First-principles data

Compound, Space group, Theory, E(lowest other structure found) − E(crystal) from an ML potential at its own optimized geometries [meV atom⁻¹]
Ba₂Bi₂O₅, "C2/m, monoclinic", the learned potential PET-MAD, -95
LiVF₃, "Fddd, orthorhombic", the learned potential PET-OMATPES, -31
SrMn₃O₄, "I4̄2m, tetragonal", the learned potential PET-OMATPES, -40
Ge2H7Cl3, P1, the learned potential PET-MAD, -10